Calculated properties

Al3AsSe3 [R3m] by PBEsol => atomic volume 22 A^3/atom
CsCuF2 [R-3m] by revPBE (remark: doubtful) => direction-averaged hole mass m_h (harmonic mean) 5.774 mₑ
FeBa2Ge2O7 [P-421m] by r2SCAN => total magnetic moment per atom 0.0 μB per atom
Ga6NiFe2Y [Pmmn] by PBE => atomic volume 16 A^3/atom
BiPb2TaO6 [C2/m] by PET-OMat-S (machine-learned potential) => Hill shear modulus 39.24 GPa, polycrystalline Young's modulus (Hill) 106.0 GPa, Poisson's ratio (Hill) 0.350, isotropic aggregate V_P 4.190 km s⁻¹, polycrystalline transverse sound velocity 2.013 km s⁻¹, Debye temperature derived from elastic moduli 270.6 K
Al4Ni3Co [R-3m], (0001) biaxial strain, ε = -1.5% by PBEsol => lattice strain perpendicular to the (0001) planes 0.861 %
Li2Na2TeSe [R3m] by PBEsol => mass density 2.984 g/cm^3, mean nearest-neighbour distance 2.816 Å, lattice constant a 4.722 Å, lattice parameter c 23.04 Å, Te-site bond length averaged over the 8 nearest neighbours 2.946 Å
Pb6S3Se2Te [P2/m], -1% axial strain in the [100] direction by PBEsol => atomic volume 28 A^3/atom
As2SiWO8 [Pm], on the lattice of Sb2SiWO8 by rev-vdW-DF2 => mean nearest-neighbour distance 1.743 Å, As-site bond length averaged over the 4 nearest neighbours 1.977 Å
AlGa4P5 [Cm] by r2SCAN => calculated bandgap 1.9 eV
ScInN2 [R-3m], +1.5% uniaxial strain along [0001] by PBE => lattice constant a 3.274 Å, lattice parameter c 15.98 Å, mass density 6.306 g/cm^3, mean nearest-neighbour distance 2.292 Å, shortest In–neighbor distance in the first coordination shell 2.355 Å, distance from In to its farthest first-shell neighbor 2.355 Å
MoWN2 [Pmma], uniaxial ε_[010] = +3%, ε_⊥ = 0 by r2SCAN => density of electronic states g(E) within roughly 0.2 eV on either side of the Fermi level 0.408 states/eV per atom, ΔE vs. the undeformed cell 16.45 meV atom⁻¹, σ (uniaxial, tension positive) 17.24 GPa